Computed values

We ran DFT-r2SCAN on a (010)-oriented PtAg surface [Pmmn] (film 4.7 angstroms in thickness) and found that its electron work function is 5.22 eV.

We ran r2SCAN+SOC on the (101) surface of PtIn2 [I4/mcm] (10.6 Å film) and found that its electron work function is 4.37 eV.

We ran DFT-PBEsol on the (11-20) surface of PdAuBi6 [R-3] (7.0 Å film) and found that its electron work function is 4.06 eV.

When a slab cut parallel to the (100) plane of PdAu₄Ag₃ (approximately 10 Å in thickness, {110}-oriented in the parent tetragonal frame, lithium in place of the outermost silver) is calculated with HISS, the electron work function is 4.22 eV.

We ran DFT-HSE06 on a (001)-oriented CaMg₂Ir surface [Cmcm] (film 12.0 angstroms in thickness) and found that its electron work function is 3.28 eV.

We ran DFT-HSE06 on a (010) film of In5P2Sb3 (about 9 Å thick (on the ordered crystal's own axes), with Al for the outermost In) and found that its electron work function is 4.59 eV.

When a (100)-oriented CaLa₂Pt₂ surface [P4/mbm] (film 11.9 angstroms in thickness) is calculated with DFT-HSE06, the electron work function is 2.74 eV.

We ran DFT-HSE06 on the (010) surface of Zr2CoNi [P21/m] (6.0 Å film) and found that its electron work function is 3.99 eV.

We ran r2SCAN+D3(BJ)+SOC on a free-standing 2D crystal of Ga₄S₃Te₃ [Cm] (N = 2 layers) and found that its electron work function is 4.96 eV.

When I_Te (6-fold site) in a sheet of Bi₃Te₄ (with 25% iodine) is calculated with DFT-PBEsol (remark: doubtful), the electron work function is 4.44 eV.

We ran mBEEF on a (010)-oriented TiCoNi₄Al₄ surface [Cm] (film 4.1 angstroms in thickness) and found that its electron work function is 4.86 eV.

We ran optB88-vdW on a slab cut parallel to the (100) plane of PdNiP (≈14-Å-thick layer with the outermost Ni substituted by Pt, indices in the ordered crystal's lattice basis) and found that its electron work function is 5.43 eV.

We ran DFT-HSE06 on a neutral F vacancy (site 3 of 6) in a sheet of ZnBi2F12 (30-atom cell) (remark: doubtful: a missing or small moment may come from starting with too little spin, or none) and found that its electron work function is 8.41 eV.

We ran DFT-r2SCAN on a (110)-oriented Co₃Pt₄Cu surface [P4/mmm] (film 9.5 angstroms in thickness) and found that its electron work function is 5.07 eV.

We ran r2SCAN+rVV10 on a (110)-oriented Co₄Pt₅Zn surface [P4/mmm] (film 3.8 angstroms in thickness) and found that its electron work function is 5.15 eV.

We ran HSE12s+SOC on a (110)-oriented SnSeTe surface [C2/m] (film 11.4 angstroms in thickness) (remark: doubtful: this k-mesh is coarse for a metal) and found that its electron work function is 4.89 eV.